Computed values

Q: What does DFT-HSE06 give for the lithium–tin complex (LiGa–SnGa) in hexagonal gallium nitride (charge 0, spin 1/2, about C1 symmetry, nucleus: Ga with 4 N at 1.93 to 1.95 Å, 1.94 Å from the atom with the most spin) (remark: the isotropic part lacks core polarization)?
A: The ⁶⁹Ga isotropic hyperfine coupling is -102 MHz and the ⁶⁹Ga anisotropic hyperfine parameter b (A∥ = a + 2b) is -0.78 MHz.